First-principles data

Calculations on Y2MgBe4S in R-3m, No. 166 with r2SCAN yield a net spin moment of 0.00 μ_B/atom.
In the lab, PbSnF4 (P4/nmm) shows a density of 6.57 g/cm³ (tetragonal, X-ray density). With optB86b-vdW, we obtain for α-PbSnF4 in P4/nmm, No. 129 a ρ_calc of 6.86 g/cm^3 and an energy relative to competing phases of 2 meV atom⁻¹.